Relaxed structures from a DFT study of these cases:
- Pd in place of one Si atom in the top plane of the Si-terminated IrSi(011) surface; axes b < a < c
- Pd in place of one Si atom 1.5 Å below the Si-terminated IrSi(011) surface; axes b < a < c
- Pd in place of one Si atom 2.7 Å below the Si-terminated IrSi(011) surface; axes b < a < c
- Pd in place of one Si atom 4.5 Å below the Si-terminated IrSi(011) surface; axes b < a < c

They can include metastable forms, forms that only their symmetry keeps from distorting, and reference structures, such as a clean host or a free molecule. Many lattices were held, and may come from another functional. Learned potentials proposed many of the starting structures, and made any amorphous part.

A slab (32 Ir, 1 Pd and 31 Si atoms), relaxed in rev-vdW-DF2 with the first 20 atoms held:
64
Lattice="9.0045 0 0 -2.1388 8.7468 0 0 0 24.1" pbc="T T F"
Si 1.628 0.965 5.5
Si 7.384 2.563 5.5
Si 5.061 5.339 5.5
Si 1.812 6.936 5.5
Ir 3.87 0.513 6.288
Ir 8.356 0.492 6.288
Ir 2.784 4.865 6.288
Ir 7.303 4.887 6.288
Ir 0.675 2.987 6.55
Ir 5.194 3.008 6.55
Ir -0.377 7.381 6.55
Ir 4.108 7.36 6.55
Si 6.166 0.937 7.338
Si 2.918 2.535 7.338
Si 0.594 5.311 7.338
Si 6.351 6.908 7.338
Si 2.835 0.018 8.418
Si 8.591 1.615 8.418
Si 6.268 4.391 8.418
Si 3.02 5.989 8.418
Ir -0.477 3.928 9.249
Ir 4.001 3.913 9.243
Ir -1.577 8.285 9.236
Ir 2.964 8.306 9.217
Ir 1.885 2.024 9.469
Ir 6.417 2.065 9.45
Ir 0.851 6.432 9.465
Ir 5.328 6.404 9.491
Si 4.156 1.589 10.204
Si 1.793 4.342 10.245
Si -1.422 5.96 10.232
Si 5.229 8.738 10.265
Si 0.733 0.713 11.337
Si 7.443 3.467 11.349
Si 4.185 5.106 11.332
Si 1.876 7.864 11.321
Ir 5.148 3.019 12.088
Ir -0.423 7.39 12.078
Ir 0.669 3.023 12.177
Ir 4.092 7.412 12.168
Ir 3.044 1.132 12.255
Ir 6.478 5.501 12.319
Ir 1.978 5.558 12.324
Ir 7.565 1.158 12.361
Si 2.953 3.448 13.066
Si -0.266 5.08 13.138
Si 6.399 7.821 13.123
Si 5.263 0.716 13.167
Si -0.09 8.473 14.236
Si 5.38 4.146 14.255
Si 3.026 6.857 14.312
Si -0.345 2.578 14.421
Ir 1.99 2.042 14.813
Ir 5.355 6.507 14.938
Ir 6.34 2.017 14.986
Ir 0.734 6.349 14.984
Ir 3.189 4.552 15.107
Ir 7.557 4.615 15.103
Ir 8.829 0.23 15.155
Ir 4.253 0.16 15.255
Si 4.372 8.474 15.798
Si 4.127 2.521 15.881
Si -1.397 6.907 15.908
Pd 0.812 3.945 16.289

A slab (32 Ir, 1 Pd and 31 Si atoms), relaxed in rev-vdW-DF2 with the first 20 atoms held:
64
Lattice="9.0045 0 0 -2.1388 8.7468 0 0 0 24.1" pbc="T T F"
Si 1.628 0.965 5.5
Si 7.384 2.563 5.5
Si 5.061 5.339 5.5
Si 1.812 6.936 5.5
Ir 3.87 0.513 6.288
Ir 8.356 0.492 6.288
Ir 2.784 4.865 6.288
Ir 7.303 4.887 6.288
Ir 0.675 2.987 6.55
Ir 5.194 3.008 6.55
Ir -0.377 7.381 6.55
Ir 4.108 7.36 6.55
Si 6.166 0.937 7.338
Si 2.918 2.535 7.338
Si 0.594 5.311 7.338
Si 6.351 6.908 7.338
Si 2.835 0.018 8.418
Si 8.591 1.615 8.418
Si 6.268 4.391 8.418
Si 3.02 5.989 8.418
Ir -0.468 3.933 9.245
Ir 2.96 8.309 9.236
Ir 3.997 3.925 9.262
Ir -1.575 8.28 9.251
Ir 6.422 2.071 9.439
Ir 0.836 6.448 9.394
Ir 1.896 2.043 9.478
Ir 5.312 6.404 9.461
Si 4.171 1.598 10.191
Si -1.449 5.923 10.193
Si 1.808 4.408 10.296
Si 5.222 8.725 10.255
Si 0.74 0.733 11.345
Si 1.888 7.797 11.349
Si 7.447 3.457 11.355
Si 4.199 5.072 11.381
Ir -0.45 7.334 11.872
Ir 0.68 3.041 12.117
Ir 5.164 2.99 12.1
Ir 3.029 1.127 12.195
Ir 4.104 7.392 12.163
Ir 7.573 1.129 12.343
Ir 6.5 5.484 12.326
Ir 2.031 5.509 12.479
Si 2.974 3.341 13.246
Si -0.233 5.09 13.229
Si 6.451 7.803 13.192
Si 5.264 0.665 13.254
Pd 0.22 8.246 14.22
Si -0.094 2.349 14.289
Si 5.72 3.969 14.283
Si 3.359 6.68 14.36
Ir 6.659 1.835 15.07
Ir 5.672 6.301 15.075
Ir 2.168 1.946 15.216
Ir 0.033 0.106 15.269
Ir -1.057 4.363 15.312
Ir 3.534 4.405 15.27
Ir 1.198 6.102 15.308
Ir 2.483 8.678 15.472
Si -1.05 6.753 15.748
Si 4.479 2.332 15.842
Si 4.718 8.291 15.942
Si 1.192 3.886 15.979

A slab (32 Ir, 1 Pd and 31 Si atoms), relaxed in rev-vdW-DF2 with the first 20 atoms held:
64
Lattice="9.0045 0 0 -2.1388 8.7468 0 0 0 24.1" pbc="T T F"
Si 1.628 0.965 5.5
Si 7.384 2.563 5.5
Si 5.061 5.339 5.5
Si 1.812 6.936 5.5
Ir 3.87 0.513 6.288
Ir 8.356 0.492 6.288
Ir 2.784 4.865 6.288
Ir 7.303 4.887 6.288
Ir 0.675 2.987 6.55
Ir 5.194 3.008 6.55
Ir -0.377 7.381 6.55
Ir 4.108 7.36 6.55
Si 6.166 0.937 7.338
Si 2.918 2.535 7.338
Si 0.594 5.311 7.338
Si 6.351 6.908 7.338
Si 2.835 0.018 8.418
Si 8.591 1.615 8.418
Si 6.268 4.391 8.418
Si 3.02 5.989 8.418
Ir 3.997 3.897 9.225
Ir -0.484 3.929 9.259
Ir -1.572 8.278 9.251
Ir 2.948 8.306 9.258
Ir 0.841 6.431 9.444
Ir 5.312 6.393 9.442
Ir 1.876 2.022 9.465
Ir 6.418 2.055 9.482
Si 4.136 1.599 10.227
Si 1.798 4.344 10.222
Si -1.434 5.976 10.247
Si 5.24 8.712 10.222
Si 7.406 3.474 11.342
Si 4.168 5.07 11.318
Si 1.815 7.843 11.349
Si 0.734 0.686 11.382
Ir 0.655 3.027 12.137
Ir 5.127 3 12.125
Ir -0.452 7.327 12.101
Ir 4.081 7.406 12.058
Ir 2.989 1.118 12.236
Ir 7.526 1.145 12.311
Ir 1.97 5.536 12.297
Ir 6.427 5.489 12.302
Si 5.205 0.665 13.112
Si 2.932 3.435 13.105
Si -0.316 5.093 13.114
Si 6.393 7.795 13.123
Si -0.471 2.522 14.229
Si 3.08 6.847 14.206
Si 5.394 4.141 14.282
Ir 6.288 2.006 14.897
Ir 1.8 2.168 14.9
Ir 0.771 6.429 14.868
Ir 5.369 6.468 14.973
Ir 8.729 0.298 15.088
Ir 4.301 0.066 15.236
Ir 3.207 4.595 15.154
Ir 7.637 4.553 15.167
Si 0.902 4.194 15.743
Si 4.071 2.425 15.778
Si -1.428 6.887 15.768
Si 4.391 8.48 15.792
Pd -0.15 8.677 16.425

A slab (32 Ir, 1 Pd and 31 Si atoms), relaxed in rev-vdW-DF2 with the first 20 atoms held:
64
Lattice="9.0045 0 0 -2.1388 8.7468 0 0 0 24.1" pbc="T T F"
Si 1.628 0.965 5.5
Si 7.384 2.563 5.5
Si 5.061 5.339 5.5
Si 1.812 6.936 5.5
Ir 3.87 0.513 6.288
Ir 8.356 0.492 6.288
Ir 2.784 4.865 6.288
Ir 7.303 4.887 6.288
Ir 0.675 2.987 6.55
Ir 5.194 3.008 6.55
Ir -0.377 7.381 6.55
Ir 4.108 7.36 6.55
Si 6.166 0.937 7.338
Si 2.918 2.535 7.338
Si 0.594 5.311 7.338
Si 6.351 6.908 7.338
Si 2.835 0.018 8.418
Si 8.591 1.615 8.418
Si 6.268 4.391 8.418
Si 3.02 5.989 8.418
Ir -0.484 3.941 9.223
Ir 2.953 8.309 9.248
Ir 4.009 3.904 9.271
Ir -1.559 8.268 9.278
Ir 6.415 2.062 9.431
Ir 1.887 2.026 9.47
Ir 0.851 6.427 9.473
Ir 5.307 6.401 9.462
Si 4.14 1.592 10.201
Si 1.813 4.33 10.231
Si -1.447 5.966 10.236
Si 5.233 8.731 10.247
Si 7.377 3.481 11.302
Si 1.83 7.866 11.328
Si 0.755 0.747 11.354
Si 4.12 5.055 11.404
Ir 5.171 2.953 12.029
Ir 0.576 3.116 12.015
Ir 4.083 7.411 12.128
Ir 1.914 5.634 12.231
Ir -0.479 7.38 12.15
Ir 3.033 1.095 12.288
Ir 7.584 1.145 12.33
Ir 6.415 5.495 12.312
Si 5.303 0.708 13.098
Si -0.313 5.074 13.097
Si 6.353 7.827 13.148
Pd 2.926 3.458 13.424
Si -0.29 2.568 14.264
Si 5.274 4.233 14.263
Si 2.984 6.83 14.286
Si -0.175 8.7 14.293
Ir 0.698 6.467 14.833
Ir 6.319 2.102 14.86
Ir 5.303 6.532 14.969
Ir 4.204 0.256 15.114
Ir 7.605 4.604 15.112
Ir 8.737 0.297 15.192
Ir 1.789 2.151 15.474
Ir 3.112 4.788 15.648
Si 4.124 2.607 15.778
Si -1.448 6.948 15.795
Si 4.292 8.555 15.757
Si 0.811 4.245 15.928

A slab (32 Ir, 1 Pd and 31 Si atoms), relaxed in rev-vdW-DF2 with the first 20 atoms held:
64
Lattice="9.0045 0 0 -2.1388 8.7468 0 0 0 24.1" pbc="T T F"
Si 1.628 0.965 5.5
Si 7.384 2.563 5.5
Si 5.061 5.339 5.5
Si 1.812 6.936 5.5
Ir 3.87 0.513 6.288
Ir 8.356 0.492 6.288
Ir 2.784 4.865 6.288
Ir 7.303 4.887 6.288
Ir 0.675 2.987 6.55
Ir 5.194 3.008 6.55
Ir -0.377 7.381 6.55
Ir 4.108 7.36 6.55
Si 6.166 0.937 7.338
Si 2.918 2.535 7.338
Si 0.594 5.311 7.338
Si 6.351 6.908 7.338
Si 2.835 0.018 8.418
Si 8.591 1.615 8.418
Si 6.268 4.391 8.418
Si 3.02 5.989 8.418
Ir -1.629 8.257 9.058
Ir -0.492 3.935 9.2
Ir 3.992 3.919 9.217
Ir 2.926 8.297 9.225
Ir 1.87 2.045 9.371
Ir 6.395 2.046 9.438
Ir 5.316 6.381 9.466
Ir 0.821 6.451 9.465
Si 1.837 4.359 10.324
Si -1.408 5.953 10.323
Si 5.25 8.701 10.289
Si 4.09 1.539 10.374
Si 7.74 3.257 11.346
Pd 1.216 0.35 11.362
Si 4.5 4.781 11.388
Si 2.231 7.557 11.394
Ir 5.517 2.745 12.265
Ir 0.906 2.799 12.32
Ir 4.462 7.102 12.286
Ir 7.899 0.89 12.405
Ir 0.069 6.962 12.417
Ir 2.366 5.179 12.494
Ir 6.831 5.255 12.452
Ir 3.536 0.785 12.612
Si 6.776 7.583 13.222
Si 5.748 0.417 13.307
Si 3.293 3.133 13.29
Si 0.021 4.748 13.335
Si 5.86 3.826 14.422
Si 3.464 6.531 14.431
Si 0.054 2.166 14.481
Si 0.284 8.22 14.479
Ir 1.194 6.048 15.119
Ir 5.787 6.157 15.084
Ir 6.797 1.676 15.163
Ir 2.358 1.783 15.177
Ir -1.937 8.645 15.336
Ir 2.523 8.597 15.347
Ir -0.931 4.204 15.422
Ir 3.64 4.279 15.355
Si -0.988 6.553 15.947
Si 4.625 2.203 15.961
Si 1.355 3.791 15.968
Si 4.773 8.129 15.954
